DFT results

We ran DFT (r2SCAN) on an added chlorine atom in amorphous W2C (averaged over supercells, no ZPE correction) (remark: not checked against measurements; the glass itself settled at a saddle, which makes this unsure; a most stable site has a host atom moved to another place, and a lower one may have been missed; a site's energy may be too low, if the glass itself settled; for H in metallic glasses such barriers are mostly above the measured ones; a learned potential made the glass) and found that its energy barrier to diffusion E_diff is 3.89 eV.